First-principles data

| Formula | Space group | System | Method | Result |
|---|---|---|---|---|
| yttrium copper telluride (Y2CuTe) | Cmcm | (001) facet, 8.7 Å film | PBEsol | density of states within about 0.2 eV of the Fermi level 0.838 states/eV per atom |
| VPt2S4Te2 | P-1 | neutral Te-on-vanadium antisite defect, 36-atom cell | HSE06+D3(BJ) | density of states within about 0.4 eV of the Fermi level 0.084 states/eV per atom; spin polarisation near the Fermi level 13.52 %; net spin moment of the cell 5.01 μB; largest spin moment on one atom 1.942 μB |